Calculated properties

formula	method	remark	ΔE for moving the solute from its most stable bulk Ir site to the segregation site (negative = downhill) [eV]
intergranular diffusion of Nb along the Σ5 (210)[001] symmetrical tilt boundary in fcc Ir	RPBE	the same calculation in r2SCAN missed its lab check	-0.19